hexagonal SnSiC2(10-10) surface [P63mc], film 5.8 angstroms in thickness
functional: HSE06@PBE
computed energy band gap: 1.07 eV

altaite (lead monotelluride), (110) face, film 18.2 angstroms in thickness
functional: PET-OMat-S (machine-learned potential)
surface energy γ: 0.22 J/m^2

triclinic GaAl2PSbAs [P1]
functional: DFT-r2SCAN
crystal density: 4.067 g cm⁻³
average nearest-neighbour interatomic distance: 2.435 Å
lattice parameter a: 7.047 Å
b: 7.054 Å
unit-cell edge length c: 7.059 Å
average nearest-neighbor distance around As (CN = 4): 2.468 Å

hexagonal Lu3Sc5Te [P-62m]
functional: SevenNet-0 (machine-learned potential)
Hill shear modulus: 13.24 GPa
E_Hill: 36.98 GPa
elastic stiffness constant C11: 82.59 GPa
elastic stiffness constant C12: 54.42 GPa
elastic stiffness constant C13: 46.52 GPa
elastic stiffness constant C33: 76.31 GPa